Simulation summary

ωB97M-V/SMD//B3LYP-D4 with no outer waters predicts that [Ti(CH3O3S)(OH)3(H2O)2](aq) (distorted octahedral, singlet, ligand bound by 1 sulfuryl O; ligand, in any protonation state: methanesulfonate) has an intrinsic atomic orbital (IAO) charge of the Ti atom of 1.48 e, an intrinsic atomic orbital charge on the methanesulfonate ligand of -0.68 e, an IAO charge per coordinated OH group (avg.) of -0.36 e, an average IAO charge per water ligand of 0.13 e and a highest IAO charge on any H atom of 0.436 e.
ωB97M-V/SMD//B3LYP-D4 with no outer waters predicts that aqueous [TiO(C2H3O2)(OH)2(H2O)2]⁻ (distorted octahedral, singlet, ligand bound by 1 carboxyl O; ligand, in any protonation state: acetate) has an intrinsic atomic orbital (IAO) charge of the Ti atom of 1.35 e, an intrinsic atomic orbital charge on the acetate ligand of -0.64 e, an IAO charge per coordinated OH group (avg.) of -0.53 e, an average IAO charge per water ligand of 0.06 e, an IAO charge on the oxo ligand of -0.77 e and a highest IAO charge on any H atom of 0.420 e.
ωB97M-V/SMD//B3LYP-D4 with no outer waters gives aqueous-phase [TiO(C2H4NO2)(OH)2(H2O)]− (distorted octahedral, singlet, ligand bound by 1 amine N and 1 carboxyl O; ligand, in any protonation state: glycinate) an intrinsic atomic orbital (IAO) charge of the Ti atom of 1.34 e, an intrinsic atomic orbital charge on the glycinate ligand of -0.56 e, an IAO charge per coordinated OH group (avg.) of -0.53 e, an intrinsic atomic orbital (IAO) charge of the aqua ligand of 0.06 e, an IAO charge on the oxo ligand of -0.79 e and a highest IAO charge on any H atom of 0.418 e.
ωB97M-V/SMD//B3LYP-D4 with no outer waters predicts that the [Ti(C6H5O2)(OH)(H2O)4]²⁺ complex in water (octahedral, singlet, ligand bound by 1 phenolic O, protonated at phenolic O; ligand, in any protonation state: catecholate) has an intrinsic atomic orbital (IAO) charge of the Ti atom of 1.52 e, an intrinsic atomic orbital charge on the catecholate ligand of -0.14 e, an average IAO charge per water ligand of 0.21 e, an IAO charge on the hydroxide ligand of -0.23 e and a highest IAO charge on any H atom of 0.456 e.
ωB97M-V/SMD//B3LYP-D4 with no outer waters gives [Ti(OH)4(H2O)2](aq) (singlet state, distorted octahedral geometry) an intrinsic atomic orbital (IAO) charge of the Ti atom of 1.49 e, an IAO charge per coordinated OH group (avg.) of -0.43 e, an average IAO charge per water ligand of 0.12 e and a highest IAO charge on any H atom of 0.427 e.
ωB97M-V/SMD//B3LYP-D4 with no outer waters gives the [TiO(C3H4O4)(H2O)4]²⁺ complex in water (distorted octahedral, singlet, ligand bound by 1 carboxyl O, protonated at carboxyl O ×2; ligand, in any protonation state: malonate) an intrinsic atomic orbital (IAO) charge of the Ti atom of 1.45 e, an intrinsic atomic orbital charge on the malonate ligand of 0.22 e, an average IAO charge per water ligand of 0.21 e, an IAO charge on the oxo ligand of -0.53 e and a highest IAO charge on any H atom of 0.457 e.
ωB97M-V/SMD//B3LYP-D4 with no outer waters gives [Ti(C2H3O2)(OH)3(H2O)](aq) (distorted octahedral, singlet, ligand bound by 2 carboxyl O; ligand, in any protonation state: acetate) an intrinsic atomic orbital (IAO) charge of the Ti atom of 1.49 e, an intrinsic atomic orbital charge on the acetate ligand of -0.54 e, an IAO charge per coordinated OH group (avg.) of -0.37 e, an intrinsic atomic orbital (IAO) charge of the aqua ligand of 0.14 e and a highest IAO charge on any H atom of 0.434 e.
ωB97M-V/SMD//B3LYP-D4 with no outer waters gives [Ti(C3H6NO2)(OH)3(H2O)](aq) (distorted octahedral, singlet, ligand bound by 1 amine N and 1 carboxyl O; ligand, in any protonation state: L-alaninate) an intrinsic atomic orbital (IAO) charge of the Ti atom of 1.47 e, an intrinsic atomic orbital charge on the L-alaninate ligand of -0.44 e, an IAO charge per coordinated OH group (avg.) of -0.39 e, an intrinsic atomic orbital (IAO) charge of the aqua ligand of 0.13 e and a highest IAO charge on any H atom of 0.431 e.
ωB97M-V/SMD//B3LYP-D4 with no outer waters predicts that the aqueous [TiF7]³⁻ ion (pentagonal dipyramidal, spin singlet) has an intrinsic atomic orbital (IAO) charge of the Ti atom of 1.68 e and a mean IAO ligand charge ⟨q(F)⟩ of -0.67 e.
ωB97M-V/SMD//B3LYP-D4 with no outer waters predicts that [Ti(C5H7NO4)(OH)2(H2O)](aq) (distorted octahedral, singlet, ligand bound by 1 amine N and 2 carboxyl O; ligand, in any protonation state: L-glutamate) has an intrinsic atomic orbital (IAO) charge of the Ti atom of 1.46 e, an intrinsic atomic orbital charge on the L-glutamate ligand of -0.99 e, an IAO charge per coordinated OH group (avg.) of -0.32 e, an intrinsic atomic orbital (IAO) charge of the aqua ligand of 0.17 e and a highest IAO charge on any H atom of 0.440 e.
ωB97M-V/SMD//B3LYP-D4 with no outer waters predicts that the aqueous [TiF6]³⁻ ion (octahedral, one unpaired electron) has an intrinsic atomic orbital (IAO) charge of the Ti atom of 1.45 e, a mean IAO ligand charge ⟨q(F)⟩ of -0.74 e and a net spin population (α − β) on Ti of 0.93.
ωB97M-V/SMD//B3LYP-D4 with no outer waters gives aqueous [Ti(C2O4)(OH)3(H2O)]⁻ (distorted octahedral, singlet, ligand bound by 2 carboxyl O; ligand, in any protonation state: oxalate) an intrinsic atomic orbital (IAO) charge of the Ti atom of 1.48 e, an intrinsic atomic orbital charge on the oxalate ligand of -1.43 e, an IAO charge per coordinated OH group (avg.) of -0.39 e, an intrinsic atomic orbital (IAO) charge of the aqua ligand of 0.13 e and a highest IAO charge on any H atom of 0.429 e.
ωB97M-V/SMD//B3LYP-D4 with no outer waters gives aqueous-phase [TiOCl2(OH)(H2O)2]− (singlet state, distorted octahedral geometry) an intrinsic atomic orbital (IAO) charge of the Ti atom of 1.21 e, a mean IAO ligand charge ⟨q(Cl)⟩ of -0.62 e, an IAO charge on the oxo ligand of -0.70 e, an average IAO charge per water ligand of 0.10 e, an IAO charge on the hydroxide ligand of -0.46 e and a highest IAO charge on any H atom of 0.426 e.
ωB97M-V/SMD//B3LYP-D4 with no outer waters predicts that the [Ti(H3SiO4)2(H2O)4]²⁺ complex in water (octahedral, singlet, ligand bound by 2 O, protonated at O ×6; ligand, in any protonation state: silicate) has an intrinsic atomic orbital (IAO) charge of the Ti atom of 1.55 e, a mean IAO group charge of a coordinated H3SiO4 unit of -0.22 e, an average IAO charge per water ligand of 0.22 e and a highest IAO charge on any H atom of 0.458 e.
ωB97M-V/SMD//B3LYP-D4 with no outer waters gives [TiCl6]²⁻ in aqueous solution (octahedral, spin multiplicity 1) an intrinsic atomic orbital (IAO) charge of the Ti atom of 1.00 e and a mean IAO ligand charge ⟨q(Cl)⟩ of -0.50 e.
ωB97M-V/SMD//B3LYP-D4 with no outer waters predicts that aqueous [TiF(OH)3(H2O)2] (distorted octahedral, singlet) has an intrinsic atomic orbital (IAO) charge of the Ti atom of 1.53 e, an IAO charge q(F) of the ligand atom of -0.58 e, an average IAO charge per water ligand of 0.13 e, an IAO charge per coordinated OH group (avg.) of -0.40 e and a highest IAO charge on any H atom of 0.431 e.
ωB97M-V/SMD//B3LYP-D4 with no outer waters gives the [TiCl2(H2O)4]²⁺ complex in water (octahedral, spin multiplicity 1) an intrinsic atomic orbital (IAO) charge of the Ti atom of 1.35 e, a mean IAO ligand charge ⟨q(Cl)⟩ of -0.24 e, an average IAO charge per water ligand of 0.28 e and a highest IAO charge on any H atom of 0.470 e.
ωB97M-V/SMD//B3LYP-D4 with no outer waters predicts that the [Ti(C2H7O7P2)(OH)(H2O)3]²⁺ complex in water (octahedral, singlet, ligand bound by 2 phosphoryl O, protonated at alcohol O and phosphoryl O ×3; ligand, in any protonation state: 1-hydroxyethane-1,1-diphosphonate) has an intrinsic atomic orbital (IAO) charge of the Ti atom of 1.53 e, an intrinsic atomic orbital charge on the 1-hydroxyethane-1,1-diphosphonate ligand of -0.12 e, an IAO charge on the hydroxide ligand of -0.14 e, an average IAO charge per water ligand of 0.24 e and a highest IAO charge on any H atom of 0.461 e.